First-principles data

We ran r2SCAN+D3(BJ) on a neutral vacancy on the silicon sublattice in tugtupite (AlBeNa4Si4O12Cl) (46-atom cell, from the pure elements) (remark: doubtful: it includes the strain energy of another functional's geometry) and found that its ΔEf is 15.93 eV.